Computed values

HSE06 on r2SCAN geometries run on amorphous In-Ga-Zn-O (In:Ga:Zn = 1:2:1), Zn atom (neighbours O at 1.89, 2.01, 2.02, 2.07 and 2.41 Å; nearest metal Zn at 2.72 Å; 4.25 Å from the defect) at an O vacancy (charge +1; the missing O was bonded to 2 Ga and 1 Zn; nearest metals Ga at 1.6 Å, Zn at 2.6 Å, Ga at 2.7 Å, Ga at 2.9 Å and Ga at 3.1 Å) (remark: not checked against measurements; a learned potential made the glass; the isotropic part lacks core polarization; this form is never the stable one in HSE06) finished: isotropic ⁶⁷Zn hyperfine coupling = 8.6 MHz, principal ⁶⁷Zn hyperfine value (smallest in size) = 8.0 MHz, principal ⁶⁷Zn hyperfine value (middle in size) = 8.4 MHz, principal ⁶⁷Zn hyperfine value (largest in size) = 9.2 MHz
DFT-HSE06 run on beta-silicon nitride, silicon-site titanium, electrically neutral (remark: its small supercell probably lowers the symmetry) finished: distance from Ti to N (the 4 nearest N) = 1.87 Å, stretching force constant between Ti and N (the 4 nearest N) = 16.8 eV/Å²
r2SCAN+rVV10 run on isolated slab with 5 metal-atom layers built from bulk antipolar Pbca ZrO2 in the (211) orientation, Miller indices referred to a 10.1 × 5.3 × 5.1 Å cell, under +3% biaxial strain, clean surfaces (remark: not checked against measurements; the k-mesh can miss a band edge) finished: ionisation energy (mean of both faces) = 6.95 eV, electron affinity (mean of both faces) = 2.67 eV, calculated band gap (counting any surface states) = 4.28 eV
ωB97M-V/C-PCM//B3LYP-D4 with no outer waters run on reaction [Ti(OH)4(H2O)2] + C2H4O3 ⇌ [Ti(C2H3O3)(OH)3(H2O)] + 2 H2O in aqueous solution, ligand, in any protonation state: glycolate (remark: not checked against measurements, and ωB97M-V/SMD's mean absolute error on binding constants is 8.1 log units) finished: log10 of the equilibrium constant at 25 °C = 7.1
r2SCAN on HSE06 geometries run on diamond cubic Si (space group Fd-3m), Ge on Si's site next to a vacancy of Si, charge +1, spin 1/2, about Cs symmetry, nucleus: Ge with 3 Si at 2.40 to 2.44 Å, part of the defect, 3.78 Å from the atom with the most spin (remark: sensitive to the k-mesh; the isotropic part lacks core polarization) finished: isotropic ⁷³Ge hyperfine coupling a = -34.0 MHz, axial ⁷³Ge hyperfine coupling b (A∥ = a + 2b) = -2.89 MHz
r2SCAN+rVV10 run on (Y, Ce)-codoped ZrO2 in the antipolar Pbca structure (12.5% and 6.25% cation substitution, respectively, with compensating vacancies at 3.12% of O sites), fully relaxed, single Zr26Y4Ce2O62 SQS (remark: the antipolar phase is strongly distorted) finished: effective coordination number of O = 3.4, mean bond length of O = 2.167 Å
transition-state theory on optB88-vdW//r2SCAN+rVV10 run on methylated amorphous SiO2 as a model for SiOCH, with 2.8 Si–CH3 nm⁻² and 1.4 OH nm⁻², reaction O-H* + Ru(PhEt)(Et-chd) → O-Ru(PhEt)(Et-chd·H)* (Ru(PhEt)(Et-chd) = (1-ethyl-1,4-cyclohexadiene)(ethylbenzene)ruthenium) at a full inhibitor layer of (dimethylamino)trimethylsilane (bound by SiMe3(NMe2) + H* → SiC3H9* + C2H7N; 0.7 per nm²), supercell area 1.45 nm², p_gas = 10 Pa (remark: not checked against measurements; a spectator ligand has slipped on or left its metal; crowded by its periodic images; one patch of a glass that a learned potential made; the slab may have a lower form; with estimated vibrations) finished: Arrhenius activation energy of the reaction from the adsorbed state (250 °C) = 1.99 eV, log10 of the rate constant of the reaction from the adsorbed state in s⁻¹ (250 °C) = -6.5, log10 of the forward rate per site in s⁻¹, ignoring the reverse reaction (250 °C) = -12.0
r2SCAN with a full core hole run on amorphous InGaZnO4 (a-InGaZnO4), O atom (neighbours Ga at 1.88 Å (which has 4 O), Ga at 2.01 Å (5 O), Zn at 2.08 Å (5 O), In at 2.19 Å (6 O)), quenched sample no. 6, free of defects, convolved with a 1 eV broadening function, energies calibrated on the observed peak of ZnO (remark: not checked against measurements; a learned potential made the glass) finished: peak cross-section of the O K-edge absorption (1st of 2 peaks) = 1.12 Mb, peak cross-section of the O K-edge absorption (2nd of 2 peaks) = 0.71 Mb
r2SCAN+rVV10 run on trisilylamine adsorbed on fluorinated monoclinic HfO2(-111), with 18.3 F per nm², non-dissociative adsorption, θ = 0.76 nm⁻² (remark: the surface is metastable, as it has a lower form; a bond of the surface opens) finished: net Bader charge on the adsorbate = 0.14 e, vacuum level shift on adsorption = -0.37 eV
harmonic transition-state theory on r2SCAN+rVV10//rev-vdW-DF2 run on decomposition of surface-bound IrH(CO) to surface-bound Ir(CO) and hydrogen adatom on Ir(111) (remark: the same calculation in rev-vdW-DF2 missed its lab check on barriers) finished: log10 of the forward rate constant in s⁻¹ (200 °C) = 10.4, log10 of the forward rate constant in s⁻¹ (300 °C) = 10.9, log10 of the forward rate constant in s⁻¹ (400 °C) = 11.3, log10 of the backward rate constant in s⁻¹ (300 °C, per site at unit coverages) = 12.1
transition-state theory on rev-vdW-DF2//r2SCAN+rVV10 run on clean Ru(0001), reaction HfCp(NMe2)3 → C11H22HfN3* + H* (by C-H scission; HfCp(NMe2)3 = (cyclopentadienyl)tris(dimethylamido)hafnium) at a full inhibitor layer of acetylacetone (enol) (bound by Hacac → C5H7O2* + ½ H2; 2.5 per nm²), less one molecule per cell,, supercell area 1.57 nm², p_gas = 10 Pa (remark: not checked against measurements; with estimated vibrations) finished: log10 of the rate constant of the reaction from the adsorbed state in s⁻¹ (250 °C) = 4.4
HSE06 ΔSCF run on SiO2 on (111) silicon (model 2), Si atom (bonded to 4 O at 1.61 to 1.62 Å; 4.9 Å into the amorphous SiO2 from the interface) in a stack (remark: atoms' shifts narrowly missed their lab check; one small model of the interface; the frozen core made Si's shifts 12% too large in test molecules; includes this model's interface dipole) finished: core-level Si 2p binding-energy shift (relative to the mean line inside the Si) = 3.85 eV